First-principles data

[HSE06+D3(BJ)] O interstitial near the amorphous HfO2/monolayer WSe2 interface, 0.1 Å into the monolayer WSe2 from interface 1, bonded to 1 Hf + 1 Se at charge 0, bonded to 3 Hf at charge -2 (remark: one site in one model): net spin polarization N↑ − N↓ in charge state -1 = 1 Bohr magnetons, nearest-neighbor distance of the O atom, to Hf, charge state -1 = 1.932 Å, IAO charge of the O atom, charge state -1 = -0.77 e, largest atomic Hirshfeld spin population, on O, charge state -1 = 0.28 Bohr magnetons
[HSE] an N vacancy with added O near the interface of Si2N2O on Si(001), 0.2 Å into the Si from interface 1 (remark: one site in one model): net spin polarization N↑ − N↓ in charge state -1 = 0.00 Bohr magnetons, nearest-neighbor distance of the O atom, to Si, charge state -1 = 1.615 Å, IAO charge of the O atom, charge state -1 = -0.89 e